Computed values

PBEsol predicts that ordered AgGaSe$_{0.5}$S$_{1.5}$ [C2] has a maximum zone-centre vibrational frequency of the computational cell of 355.9 cm-1 and an E$_{mix}$ (ref. AgGaS$_2$ and AgGaSe$_2$, both I$\bar{4}$2d) of 2.618 meV/atom.
PET-OMat-S (machine-learned potential) predicts that ordered Sc$_{0.6}$Al$_{0.2}$In$_{0.2}$N [Imm2] has a maximum zone-centre vibrational frequency of the computational cell of 655.1 cm-1 and an E$_{mix}$ (ref. Sc$_3$In$_2$N$_5$ and Sc$_3$Al$_2$N$_5$, both Immm) of 10.24 meV/atom.
PBEsol predicts that B3 aluminum arsenide has a maximum zone-centre vibrational frequency of the computational cell of 383.2 cm-1.
MACE-MPA-0 (machine-learned potential) gives ordered Sr$_{0.5}$Ca$_{0.5}$SnO$_3$ [I$\bar{4}$2m] a maximum zone-centre vibrational frequency of the computational cell of 725.6 cm-1.
PET-MAD-S 1.6 (machine-learned potential) predicts that TlZn$_3$ [Immm] has a maximum zone-centre vibrational frequency of the computational cell of 179.3 cm-1.
SevenNet-l3i5 (machine-learned potential) predicts that CdPbSSe [I$\bar{4}$m2] has a maximum zone-centre vibrational frequency of the computational cell of 188.5 cm-1.
LDA predicts that AlB3N4 [P-43m] has a maximum zone-centre vibrational frequency of the computational cell of 1038 cm-1 and an E$_{mix}$ (ref. BN and AlN, both F$\bar{4}$3m) of 303.2 meV/atom.
PBE+D3 predicts that ordered K2PbPBr0.5Cl0.5 [Immm] (remark: doubtful: the k-mesh, or the interpolation on it, may be too coarse) has a maximum zone-centre vibrational frequency of the computational cell of 268.9 cm-1.